DFT results

Within PBE+D3(BJ), a neutral S-on-W antisite in MoWSSe3 (P3m1) (24-atom cell) is found to have an average displacement of first-nearest-neighbor atoms away from the defect site of 0.087 Å and a maximum host-atom displacement of 0.178 Å.
Within PBE, neutral V_Y in rock-salt yttrium monosulphide (Fm-3m, No. 225) (cell size N_atoms = 32) is found to have an average displacement of first-nearest-neighbor atoms away from the defect site of -0.015 Å and a maximum host-atom displacement of 0.015 Å.
Neutral Co_Ag in silver cobaltite (AgCoO2) (R-3m, No. 166) (cell size N_atoms = 28) was studied in PBEsol, where its average displacement of first-nearest-neighbor atoms away from the defect site equals -0.233 Å and its maximum host-atom displacement equals 0.233 Å.
Neutral V_Sb (next to 6 Se) in Sb2Se2Te (R3m, No. 160) (cell size N_atoms = 35) was studied in rev-vdW-DF2, where its average displacement of first-nearest-neighbor atoms away from the defect site equals 0.043 Å and its maximum host-atom displacement equals 0.120 Å.
Within PBE, neutral In_Al in indium gallium aluminum phosphide (In3GaAl2P6) (P-4m2, No. 115) (cell size N_atoms = 24) is found to have an average displacement of first-nearest-neighbor atoms away from the defect site of 0.144 Å and a maximum host-atom displacement of 0.147 Å.
Within r²SCAN, neutral V_Si (site 2 of 5) in GeSi5 (Cmc2_1, No. 36) (cell size N_atoms = 36) is found to have an average displacement of first-nearest-neighbor atoms away from the defect site of -0.094 Å and a maximum host-atom displacement of 0.345 Å.
Within PBEsol, a neutral Ge vacancy in GeSiO4 (P21/c) (36-atom cell) is found to have an average displacement of first-nearest-neighbor atoms away from the defect site of 0.088 Å and a maximum host-atom displacement of 0.181 Å.
A neutral Si vacancy in HfSiC2 (R3m) (28-atom cell) was studied in PBEsol, where its average displacement of first-nearest-neighbor atoms away from the defect site equals 0.446 Å and its maximum host-atom displacement equals 0.535 Å.
Within r²SCAN, neutral In_Ge in a sheet of GeIn2Te4 (cell size N_atoms = 28) (remark: doubtful: the cell's symmetry or starting geometry may have kept it from a lower structure) is found to have an average displacement of first-nearest-neighbor atoms away from the defect site of 0.048 Å and a maximum host-atom displacement of 0.102 Å.
Within LDA, neutral V_Cd (next to 3 S and 1 Te) in Cd2STe (P3m1, No. 156) (cell size N_atoms = 36) is found to have an average displacement of first-nearest-neighbor atoms away from the defect site of -0.082 Å and a maximum host-atom displacement of 0.372 Å.
Neutral V_Se in MoSeTe (P-6m2, No. 187) (cell size N_atoms = 24) was studied in rev-vdW-DF2, where its average displacement of first-nearest-neighbor atoms away from the defect site equals -0.023 Å and its maximum host-atom displacement equals 0.041 Å.
Neutral Ti_Hf in hafnium titanate (HfTiO4) (I-4m2, No. 119) (-1.6% biaxial strain in the (001) plane, 30-atom supercell) was studied in PBEsol, where its average displacement of first-nearest-neighbor atoms away from the defect site equals -0.080 Å and its maximum host-atom displacement equals 0.093 Å.
Within PBE+D3(BJ), neutral Se_Sn (site 3 of 4) in Sn4S5Se3 (Pm, No. 6) (cell size N_atoms = 24) is found to have an average displacement of first-nearest-neighbor atoms away from the defect site of -0.026 Å and a maximum host-atom displacement of 0.061 Å.
Neutral V_Ga in indium gallium selenide (In3GaSe4) (P3m1, No. 156) (cell size N_atoms = 32) was studied in PBE+D3(BJ), where its average displacement of first-nearest-neighbor atoms away from the defect site equals -0.530 Å and its maximum host-atom displacement equals 1.173 Å.
Neutral V_Si (site 1 of 2) in barium strontium silicide (Ba3SrSi8) (R32, No. 155) (cell size N_atoms = 24) was studied in PBEsol, where its average displacement of first-nearest-neighbor atoms away from the defect site equals 0.026 Å and its maximum host-atom displacement equals 0.460 Å.
Neutral V_Ga in gallium scandium nitride (GaScN2) (P-4m2, No. 115) (cell size N_atoms = 32) was studied in PBE, where its average displacement of first-nearest-neighbor atoms away from the defect site equals 0.384 Å and its maximum host-atom displacement equals 0.395 Å.